[SCAN] KBrF₂ (space group R3̄m): average electron effective mass = 1.06 m_e
[DFT-PBEsol] ZrRuIr₂ (space group P4/mmm): elastic Debye temperature θD = 400.1 K
[DFT-r2SCAN] LiScTe₂ (space group P3̄m1): lattice parameter along the a axis = 4.149 Å, c = 6.985 Å, crystallographic density Dx = 4.898 g cm⁻³, ⟨dNN⟩ = 2.951 Å
[evGW0@PBEsol] Li₄NiPtSe₄ (space group Cm): theoretical band-gap energy = 1.17 eV
[PBEsol+SOC] CoB (cobalt monoboride) (space group P6̄m2), at the lattice parameters of RuB: density of states within about 0.2 eV of the Fermi energy = 0.733 states/eV per atom, maximum spin magnetic moment on a single atom = 0.345 μ_B, magnitude of the largest atomic orbital magnetic moment = 0.001 μ_B
[MACE-MPA-0 (machine-learned potential)] CaPbY₄O₈ (space group F4̄3m): modulus of rigidity (Hill average) = 34.39 GPa, E_VRH = 92.99 GPa, C11 = 140.1 GPa, C12 = 87.06 GPa, C44 = 40.94 GPa, Voigt-Reuss-Hill Poisson ratio ν_VRH = 0.352
[OFR2] SrCaPt₄Sb₄ (space group P4mm), biaxially strained by +1.5% in the (001) plane (remark: doubtful): density of states within about 0.2 eV of the Fermi energy = 0.510 states/eV per atom, strain energy = 2.511 meV/atom
[r²SCAN+rVV10] NiAu₂AgIn₂ (space group R3m): density of states within about 0.2 eV of the Fermi energy = 0.503 states/eV per atom
[DFT-r2SCAN] ilmenite-type lithium niobate, +2.25% strain along the [11̄00] axis, no transverse cell relaxation: theoretical band-gap energy = 4.30 eV; vs experiment: unstrained LiNbO3 (trigonal, R3c): band gap = 4.0 eV
[DFT-HSE06] Ta₄V₃CrFe₄ (space group P2/m): theoretical band-gap energy = 0.00 eV
[DFT-HSE06] BaIrRh₂In₄ (space group R3̄m), biaxially strained by +4.5% in the (112̄0) plane: atomic volume = 24.0 Å3/atom
[DFT-PBEsol] Cd₃PbTe₄ (space group Pm3̄m), at the lattice parameters of Hg₃PbTe₄: density of states within about 0.2 eV of the Fermi energy = 0.272 states/eV per atom
[DFT-PBEsol] ordered Sc₀.₈In₀.₂N (space group I4/m): average electron effective mass = 0.55 m_e
[DFT-PBEsol] InFeRh₄Al₂ (space group P4/mmm) (remark: not the ground state): K0 = 205 GPa
[r²SCAN+rVV10] C₃H₃BrN₂O₃ (space group P2₁/m), +1% biaxial strain parallel to (001), zero out-of-plane strain: theoretical minimum direct band gap = 3.300 eV
[DFT-r2SCAN] D023 MnPd₃, -4.5% biaxial strain parallel to (001), zero out-of-plane strain: density of states within about 0.2 eV of the Fermi energy = 0.656 states/eV per atom, spin polarization near the Fermi level = -23.91 %, maximum spin magnetic moment on a single atom = 4.079 μ_B, strain energy = 75.36 meV/atom, average of the two in-plane principal stresses (tension taken as positive) = -20.50 GPa; vs experiment: unstrained MnPd3 (tetragonal, I4/mmm): ordered moment = 4.1 μB (for Mn, 77 K)